Simulation summary

crystal	system	method	remark	result
interstitial O in amorphous InGaZnO4	at a site where it rests at charge 0 as a peroxide ion, with O bonded to Ga at 1.95 Å, In at 2.29 Å, and O bonded to Ga at 1.90 Å, Zn at 1.97 Å	r2SCAN	a learned potential made the glass; not checked against measurements, and a related check on crystals missed; a single hole may be bound too weakly; one site in one model	effective U parameter (correlation energy) -0.65 eV
V_O defect in the interface region of a-HfO2 on a-SiO2	distance to interface 1 = 0.3 Å, in a-HfO2, nearest neighbors 1 × Hf, 1 × Si	HISS	one site in one model; a lower structure may be missing; the same calculation in HSE06 missed its lab check	Hubbard U of the defect level, U_eff, with q = +1 as the middle charge state -1.61 eV
O_i defect in amorphous In-Ga oxide, cation ratio In:Ga = 1:2	peroxide-type site, coordination in charge state 0: O_a (Ga 1.95 Å, In 2.36 Å), O_b (Ga 1.91 Å, In 2.17 Å)	r2SCAN	a learned potential made the glass; not checked against measurements, and a related check on crystals missed; a single hole may be bound too weakly; one site in one model; includes a lasting rearrangement of the glass	effective U parameter (correlation energy) 0.10 eV
substitutional C at the Si site near the interface between SiO2 and the polar faces of 4H-SiC	6.4 Å deep in 4H-SiC from interface 2, SiO2 on the (000-1) C face, 4-fold C-coordinated site	r2SCAN	one site in one model; the same calculation in HSE06 missed its lab check	Hubbard U of the defect level, U_eff, with q = 0 as the middle charge state 4.07 eV
Si dangling bond with three Si back-bonds in the near-interface region of Si(001) covered by Si2N2O	depth in Si = 1.0 Å, relative to interface 2	HISS	one site in one model; the same calculation in HSE06 failed its lab check	Hubbard U of the defect level, U_eff, with q = 0 as the middle charge state 1.18 eV
an O vacancy near the interface of amorphous Al2O3 on amorphous In3GaZn2O8	3.2 Å into the amorphous Al2O3 from interface 1, at a site bonded to 3 Al	r2SCAN	one site in one model; not converged with the cell's size; a lower structure may be missing; the same calculation in HSE06 missed its lab check	Hubbard U of the defect level, U_eff, with q = +1 as the middle charge state -1.60 eV
interstitial O2 molecule in 2:1:3 amorphous In-Ga-Zn oxide (ratio In:Ga:Zn)	void-adjacent site, q = 0 geometry: triplet O2, d(O–Zn) = 2.15 Å, no metal bond on the second O	r2SCAN	a learned potential made the glass; not checked against measurements, and a related check on crystals missed; one site in one model; in a larger cell the conduction band may take its electrons	effective U parameter (correlation energy) 0.43 eV
peroxide defect formed by hole self-trapping (charge state +2) in amorphous In-Ga-Zn-O (In:Ga:Zn = 3:2:1)	on atoms within a few Å of an O site at the top of the valence band, originally bonded to Zn at 1.90 Å, Ga at 1.90 Å, Zn at 1.97 Å, In at 2.18 Å	DD-PBE0	a learned potential made the glass; not checked against measurements, and a related check on crystals missed; a single hole may be bound too weakly; one site in one model; includes a lasting rearrangement of the glass	effective U parameter (correlation energy) -0.32 eV
molecule of O2 occupying an interstice in an amorphous oxide of In and Zn in the atomic ratio 2:1	at a site beside a void where it rests at charge 0 as a triplet O2 molecule, with O bonded to no metal, and O bonded to Zn at 2.27 Å, Zn at 2.45 Å	DD-PBE0	a learned potential made the glass; not checked against measurements, and a related check on crystals missed; one site in one model	effective U parameter (correlation energy) 0.04 eV
Ge vacancy near the pseudomorphic Si0.5Ge0.5/Si(001) interface	7.8 angstroms inside the Si0.5Ge0.5 from interface 1, at a site with 2 Ge and 2 Si bonds	HSE06	one site in one model; a nearby site is lower; a lower state of another sort isn't counted; this method missed its lab check	Hubbard U of the defect level, U_eff, with q = -1 as the middle charge state 0.13 eV
N_O in amorphous In-Ga-Zn-O (In:Ga:Zn = 2:1:1)	O site, original bond lengths 1.94 Å (Zn) and 2.12, 2.14, 2.19 Å (In)	DD-PBE0	a learned potential made the glass; not checked against measurements, and a related check on crystals missed; a single hole may be bound too weakly; one site in one model	effective U parameter (correlation energy) -0.63 eV
H_i near the a-ZrO2/a-Al2O3 interface	0.6 Å from interface 1 in a-Al2O3, bonded to 1 O for q = +1 and to 1 Al + 1 Zr for q = -1	r2SCAN	one site in one model; the H stays a proton, with its electrons on the stack's own atoms; the same calculation in HSE06 missed its lab check	Hubbard U of the defect level, U_eff, with q = 0 as the middle charge state -1.62 eV
O_i defect in amorphous In-Ga-Zn oxide, cation ratio In:Ga:Zn = 2:1:2	site where it relaxes to a peroxide ion in the 0 charge state, with one O coordinated to Zn at 1.94 and 1.95 Å and the other to Ga at 1.90 Å and Zn at 2.10 Å	HISS	a learned potential made the glass; not checked against measurements, and a related check on crystals missed; a single hole may be bound too weakly; one site in one model	effective U parameter (correlation energy) -1.40 eV
N on O's site in amorphous In-Ga-Zn oxide (In:Ga:Zn = 1:1:2)	at an O site originally bonded to Ga at 1.83 Å, Zn at 1.95 Å, Zn at 1.97 Å, Zn at 2.05 Å	HSE06	a learned potential made the glass; not checked against measurements, and a related check on crystals missed; a single hole may be bound too weakly; one site in one model	effective U parameter (correlation energy) 0.26 eV
Ge dangling bond bonded to two Si atoms and one Ge atom near the interface between SiO2 and fully relaxed Si0.25Ge0.75(001)	at a depth of 1.4 Å in the Si0.25Ge0.75 from interface 1	HSE06	one site in one model; this method failed its lab check on Si and SiC	Hubbard U of the defect level, U_eff, with q = 0 as the middle charge state 0.55 eV
an O vacancy near the interface of SiO2 on the polar faces of GaN	0.7 Å into the amorphous SiO2 from interface 1, the Ga face, (0001), of GaN against SiO2, at a site bonded to 2 Ga + 1 Si	HISS	one site in one model; includes a wider rearrangement of the stack; the same calculation in HSE06 missed its lab check	Hubbard U of the defect level, U_eff, with q = -1 as the middle charge state 0.50 eV
self-trapped holes (a peroxide at charge +2) in amorphous In-Ga-Zn oxide (In:Ga:Zn = 3:1:2)	on atoms within a few Å of an O site at the top of the valence band, originally bonded to Zn at 1.86 Å, Zn at 1.92 Å, Zn at 1.96 Å	DD-PBE0	a learned potential made the glass; not checked against measurements, and a related check on crystals missed; a single hole may be bound too weakly; one site in one model	effective U parameter (correlation energy) -0.38 eV
O_i near the a-HfO2/a-InGaZn4O7 interface	d = 1.9 Å from interface 1 into a-HfO2, first shell: 2 Hf / 1 O (charge +2), 4 Hf (charge -2)	HISS	one site in one model; not converged with the cell's size; the same calculation in HSE06 missed its lab check	Hubbard U of the defect level, U_eff, with q = +1 as the middle charge state 0.35 eV
O_i defect in amorphous In-Zn oxide, cation ratio In:Zn = 1:3	at a site where it rests at charge 0 as a peroxide ion, with O bonded to Zn at 2.08 Å, In at 2.27 Å, and O bonded to Zn at 2.02 Å, Zn at 2.02 Å, Zn at 2.05 Å	DD-PBE0	a learned potential made the glass; not checked against measurements, and a related check on crystals missed; a single hole may be bound too weakly; one site in one model; includes a lasting rearrangement of the glass	effective U parameter (correlation energy) -1.08 eV
interstitial H near the interface of Si3N4 with GaN of either polarity	a-Si3N4 on N-face GaN(000-1), interface 2, 1.8 Å into the Si3N4, q = +1: bonded to 1 N, q = -1: bonded to 1 Si	TASK	one site in one model; the H stays a proton, with its electrons on the stack's own atoms; its depth differs with its charge; the same calculation in HSE06 missed its lab check	Hubbard U of the defect level, U_eff, with q = 0 as the middle charge state -1.16 eV
interstitial H near the interface of orthorhombic Hf0.5Zr0.5O2(100) on amorphous Al2O3	2.5 Å into the amorphous Al2O3 from interface 2, bonded to 1 O at charge +1, bonded to 2 Al at charge -1	TASK	one site in one model; the same calculation in HSE06 missed its lab check	Hubbard U of the defect level, U_eff, with q = 0 as the middle charge state -4.89 eV
an O vacancy near the interface of amorphous SiO2 on amorphous InGaZnO4	3.2 Å into the amorphous SiO2 from interface 1, at a site bonded to 2 Si	HSE06	one site in one model; includes a wider rearrangement of the stack; not converged with the cell's size; this method missed its lab check	Hubbard U of the defect level, U_eff, with q = +1 as the middle charge state -3.78 eV
interstitial O2 molecule in 4:1:1 amorphous In-Ga-Zn oxide (ratio In:Ga:Zn)	site beside a cavity, triplet O2 when q = 0, no metal–O bond at either end	HSE06	a learned potential made the glass; not checked against measurements, and a related check on crystals missed; one site in one model	effective U parameter (correlation energy) -0.29 eV
V_O defect in the interface region of a-Al2O3 on a-InGa3Zn2O8	0.3 Å from interface 1 in a-InGa3Zn2O8, coordinated by 1 Al, 1 Ga and 1 Zn	TASK	one site in one model; includes a wider rearrangement of the stack; not converged with the cell's size; a lower structure may be missing; the same calculation in HSE06 missed its lab check	Hubbard U of the defect level, U_eff, with q = +1 as the middle charge state -1.04 eV